Crystal, System, Functional, Remark, s-electron gain inside the atomic sphere vs. the same atom with no defect
a-InGaZnO4 (cooling rate 3 K/ps), "Ga atom (with a share of the trapped electrons; neighbours O at 1.83, 1.83 and 1.91 Å; nearest metal Zn at 2.57 Å; 1.46 Å from the defect) at an O vacancy (charge 0; the missing O was bonded to 2 In, 1 Ga and 1 Zn; nearest metals Ga at 1.5 Å, Zn at 1.8 Å, In at 2.0 Å, In at 2.5 Å and Zn at 3.3 Å)", r2SCAN meta-GGA, a learned potential made the glass, 0.06